First-principles data

## fluorite-type lead fluoride, +1.2% equibiaxial strain in (001)
WC+SOC results
remark: doubtful
harmonic average of the effective mass of holes over crystal directions: 4.826 m0

## Re2AuNaO8 (I-4), external pressure of 3 GPa
PBE results
remark: doubtful
harmonic average of the effective mass of holes over crystal directions: 3.845 m0

## high-temperature clinoenstatite (magnesium metasilicate) (C2/c), +1% equibiaxial strain in (010)
r²SCAN results
remark: doubtful
harmonic average of the effective mass of holes over crystal directions: 2.829 m0

## SnHf2Ba3O9 (P4/mmm)
vdW-DF2 results
remark: doubtful
harmonic average of the effective mass of holes over crystal directions: 1.488 m0

## pyrochlore lanthanum zirconate, -1.6% [001] uniaxial strain
LDA results
harmonic average of the effective mass of holes over crystal directions: 0.805 m0

## ordered Ba0.5Sr0.5TiO3 (P4/mmm), +2.4% equibiaxial strain in (100)
revPBE results
remark: doubtful
harmonic average of the effective mass of holes over crystal directions: 1.250 m0

## HgZn3Te4 (P3m1)
PBE results
harmonic average of the effective mass of holes over crystal directions: 0.195 m0

## GaBa2PO6 (Pmm2)
r²SCAN results
remark: doubtful
harmonic average of the effective mass of holes over crystal directions: 2.683 m0

## ordered PbS0.25Se0.75 (Pmmm)
revPBE results
remark: doubtful
harmonic average of the effective mass of holes over crystal directions: 0.119 m0

## ordered AlP0.25As0.75 (Pmm2), +1% equibiaxial strain in (001)
r²SCAN+D3(BJ) results
harmonic average of the effective mass of holes over crystal directions: 0.317 m0
energy relative to the unstrained structure: 1.654 meV atom⁻¹
⟨σ∥⟩ (tension positive): 1.212 GPa

## ordered Cd0.5Zn0.5S (Ima2), -1.5% equibiaxial strain in (100)
r²SCAN results
harmonic average of the effective mass of holes over crystal directions: 0.435 m0
energy relative to the unstrained structure: 3.804 meV atom⁻¹
⟨σ∥⟩ (tension positive): -1.677 GPa

## ordered In0.25Ga0.75P (R3m), -2.4% [1-100] uniaxial strain
PBE results
harmonic average of the effective mass of holes over crystal directions: 0.223 m0
energy relative to the unstrained structure: 4.693 meV atom⁻¹
axial stress under uniaxial loading (tensile positive): -2.760 GPa

## HfSSe, two-dimensional structure
PBE results
harmonic average of the effective mass of holes over crystal directions: 0.217 m0

## ordered PbS0.8Se0.2 (I-4m2)
PBEsol results
remark: doubtful
harmonic average of the effective mass of holes over crystal directions: 0.593 m0

## ordered Ge0.5Si0.5O2 (P-42_1m), external pressure of 2.5 GPa
r²SCAN results
harmonic average of the effective mass of holes over crystal directions: 1.270 m0

## Bi4PO4Br (C2/m)
PBEsol results
remark: doubtful: the gap is so narrow that the bands may be inverted
harmonic average of the effective mass of holes over crystal directions: 0.362 m0